We ran a mean-field microkinetic model on rev-vdW-DF2 (worse than guessing on published processes) on thermal ALD cycle [CuI]3/purge/HCHO/purge for Cu growth on Cu(111) (doses: 10 Pa for 2 s then 100 Pa for 10 s, with 5 s purges) (remark: this model missed its lab check; growth may be false or begin too cold, as the functionals may put it too far downhill; no growth of Cu) and found that its net Cu growth per cycle (200 °C) is 0.00 atoms/nm² and its net Cu growth per cycle (300 °C) is 0.14 atoms/nm².